r2SCAN with spin–orbit coupling gives electron carriers in rubidium thallium oxide (RbTlO₂) (space group R3̄m) a Seebeck coefficient at 300 K (doping 1e+18 per cm³) of -344 μV/K, a Seebeck coefficient at 300 K (doping 1e+19 per cm³) of -161 μV/K and a Seebeck coefficient at 300 K (doping 1e+20 per cm³) of -46 μV/K.